First-principles data

cubic IrGaGe (F-43m, no. 216) was studied in DFT-r2SCAN, where its fraction of incident solar radiation absorbed by a flat surface equals 31 %, its localised surface plasmon Q factor (−ε_1/ε_2) for 800 nm light equals 1.85, its spectral reflectance at 800 nm equals 83 %, its visible light transmittance of a film 10 nm thick equals 37 % and its ΔR between polarizations at 800 nm equals 0 points. Within DFT-r2SCAN, hexagonal CaPdIn (P-62m, no. 189) is found to have a fraction of incident solar radiation absorbed by a flat surface of 33 %, a localised surface plasmon Q factor (−ε_1/ε_2) for 633 nm light of 1.07, a spectral reflectance at 633 nm of 73 % and a visible light transmittance of a film 10 nm thick of 43 %. Within DFT-r2SCAN, hexagonal SrLuPd (P-62m, no. 189) is found to have a fraction of incident solar radiation absorbed by a flat surface of 45 %, a localised surface plasmon Q factor (−ε_1/ε_2) for 633 nm light of 0.39, a spectral reflectance at 633 nm of 57 % and a visible light transmittance of a film 10 nm thick of 38 %. orthorhombic CaMgCd (Imma, no. 74) was studied in DFT-r2SCAN, where its fraction of incident solar radiation absorbed by a flat surface equals 23 %, its localised surface plasmon Q factor (−ε_1/ε_2) for 633 nm light equals 1.92, its spectral reflectance at 633 nm equals 80 %, its visible light transmittance of a film 10 nm thick equals 46 %, its ΔR between polarizations at 633 nm equals 3 points and its intermediate principal plasma energy normalized to the largest equals 0.92. Os2B3 (P63/mmc) was studied in r²SCAN+rVV10, where its fraction of incident solar radiation absorbed by a flat surface equals 52 %, its localised surface plasmon Q factor (−ε_1/ε_2) for 633 nm light equals 0.00, its spectral reflectance at 633 nm equals 37 %, its visible light transmittance of a film 10 nm thick equals 37 %, its ΔR between polarizations at 633 nm equals 10 points and its intermediate principal plasma energy normalized to the largest equals 1. hexagonal ordered TiSb0.5P0.5 (P63/mmc, no. 194) was studied in DFT-r2SCAN, where its fraction of incident solar radiation absorbed by a flat surface equals 48 %, its visible light transmittance of a film 200 nm thick equals 0.0 %, its intermediate principal plasma energy normalized to the largest equals 1, its spectral reflectance at 555 nm equals 42 %, its localised surface plasmon Q factor (−ε_1/ε_2) for 555 nm light equals 0.00 and its ΔR between polarizations at 555 nm equals 3 points. monoclinic TiNbSe4 (P2/m, no. 10) was studied in DFT-r2SCAN, where its fraction of incident solar radiation absorbed by a flat surface equals 60 %, its visible light transmittance of a film 200 nm thick equals 1 %, its intermediate principal plasma energy normalized to the largest equals 0.93, its spectral reflectance at 555 nm equals 28 %, its localised surface plasmon Q factor (−ε_1/ε_2) for 555 nm light equals 0.00 and its ΔR between polarizations at 555 nm equals 4 points. Within r²SCAN+rVV10, orthorhombic LiCu4As (Cmcm, no. 63) is found to have a fraction of incident solar radiation absorbed by a flat surface of 35 %, a localised surface plasmon Q factor (−ε_1/ε_2) for 633 nm light of 0.32 and a spectral reflectance at 633 nm of 61 %.